[r2SCAN] B2 VRu, Hf substituting for Ru (Hf(Ru)), doped with 25% hafnium: lattice constant a = 3.038 Å, average nearest-neighbor distance at the 8-coordinate dopant site = 2.631 Å, change in cell volume per atom = 5.325 %
[r2SCAN] H6PNO4 (space group I-42d), Ge substituting for P, 1 in 4: lattice constant a = 7.533 Å, c-axis length = 7.651 Å, average nearest-neighbor distance at the 4-coordinate dopant site = 1.754 Å, change in cell volume per atom = 5.718 %
[HSE06] Cs2Te3 (space group Immm): lattice constant a = 4.422 Å, unit cell dimension b = 8.932 Å, c-axis length = 11.20 Å
[r2SCAN] pyrochlore Ca2Ru2O7, Os substituting for Ru (Os(Ru)), 1 out of 8 (remark: doubtful: the cells may be in different spin or electronic states, so their differences needn't come from the stated change): lattice constant a = 10.20 Å, average nearest-neighbor distance at the 6-coordinate dopant site = 1.919 Å, change in cell volume per atom = 1.175 %
[HSE06] MgGa2SnN4 (space group Pm), C substituting for N (next to 3 Ga and 1 Mg), 1 in 16: lattice constant a = 5.321 Å, unit cell dimension b = 3.314 Å, c-axis length = 5.762 Å, average nearest-neighbor distance at the 4-coordinate dopant site = 2.073 Å, change in cell volume per atom = 1.000 %
[r2SCAN] ordered HfSb0.25As0.5P0.25 (space group P-6m2), Ag substituting for Sb (Ag(Sb)), 1 out of 4: lattice constant a = 3.775 Å, c-axis length = 13.09 Å, average nearest-neighbor distance at the 6-coordinate dopant site = 2.924 Å, change in cell volume per atom = -0.456 %
[r2SCAN] L12 Pt3In, Ag substituting for Pt (Ag(Pt)), 1 out of 24: lattice constant a = 4.020 Å, average nearest-neighbor distance at the 12-coordinate dopant site = 2.853 Å, change in cell volume per atom = 0.395 %
[r2SCAN] La3Y5S8 (space group R-3m), Te substituting for S (Te(S)) (next to 2 La and 4 Y), 1 out of 16: lattice constant a = 8.036 Å, c-axis length = 19.95 Å, average nearest-neighbor distance at the 6-coordinate dopant site = 3.070 Å, change in cell volume per atom = 2.408 %
[r2SCAN] Cs2PdCuCl6 (space group I4/mmm): lattice constant a = 7.141 Å, c-axis length = 10.07 Å
[r2SCAN] CdHg5SeTe5 (space group P1), I substituting for Te (I(Te)) (site 1 of 5), 1 out of 10: lattice constant a = 4.667 Å, unit cell dimension b = 8.032 Å, c-axis length = 12.20 Å, average nearest-neighbor distance at the 4-coordinate dopant site = 3.208 Å, change in cell volume per atom = 2.381 %
[r2SCAN] ordered In0.125Ga0.25Al0.625N (space group P3m1), Sn substituting for In (Sn(In)), 1 out of 4: lattice constant a = 3.170 Å, c-axis length = 20.73 Å, average nearest-neighbor distance at the 4-coordinate dopant site = 2.096 Å, change in cell volume per atom = 0.168 %
[PBEsol] EuTaO4 (space group C2/c), F substituting for O (3-fold site), 1 in 16: lattice constant a = 7.040 Å, unit cell dimension b = 11.10 Å, c-axis length = 5.090 Å, mean nearest-neighbor distance dNN of the dopant site = 2.052 Å, change in cell volume per atom = 2.087 %